Calculated properties

Hg2ZnSeTe2 (Imm2, No. 44), at 4.5 GPa / GGA-PBEsol / calculated energy gap: 0.00 eV
Mg3Y3RhSi2 (P-62m, No. 189) / SCAN (remark: doubtful: it includes the strain energy of another functional's geometry) / formation energy: -0.74 eV/atom
TaNbMo2 (C2/m, No. 12) / r2SCAN+D3(BJ)-ATM+SOC / average DOS within approximately ±0.2 eV of the Fermi level: 0.675 states/eV per atom / Fermi-surface average of vF: 6.637 10⁵ m/s
Ga3In2As4Sb (Imm2, No. 44) / SOGGA11 / atomic volume: 26.4 Å3/atom
Ti3WRu2 (P4/mmm) / r2SCAN+SOC / atomic volume: 14.9 Å3/atom
YCdInO4 (R3m) / vdW-DF3-opt1 / calculated minimum direct band gap: 0.996 eV
LiRhSe2 (P-3m1, No. 164) / LDA+SOC (remark: doubtful) / conduction-band effective mass: 0.25 m0
Al3InAs4 (P-43m, No. 215) / GFN1-xTB (tight binding) / atomic volume: 22.6 Å3/atom
Zr4RuPd (P4/mmm, No. 123) / SevenNet-l3i5 (machine-learned potential) (remark: doubtful: it relaxed to a cell whose proportions differ from the given one's by over 8%) / formation energy: -0.44 eV/atom
SrAu2GaSn (Imm2) / GGA-PBEsol / frequency of the lowest Γ-point optical mode (negative values denote imaginary frequencies): 43.79 cm-1
V4InSiC2 (P-6m2) / HSE03 / average DOS within approximately ±0.2 eV of the Fermi level: 0.430 states/eV per atom
Sr2Ru4GaGeAs2 (Amm2) / PBEsol+DMFT / largest persistent d-electron local moment in the paramagnet: 0.093 μB / maximum instantaneous local moment of a d shell: 1.444 μB / quasiparticle mass enhancement: 1.125